First-principles data

crystal, case, theory, Ni-N bond length in the transition state (breaking bond) [Å], "abs(ν_imag) at the TS, rigid slab [cm-1]", Bader charge on the adsorbate in the transition state (net) [e], ZPE difference between transition state and initial state [eV]
reaction Ni(tmeda)* → Ni* + tmeda* on Si-terminated NiSi2(111) precovered with 5.2 Cl per nm², "1.15 nm² cell, tmeda: tetramethylethylenediamine", rev-vdW-DF2, 3.29, 39, 0.00, -0.08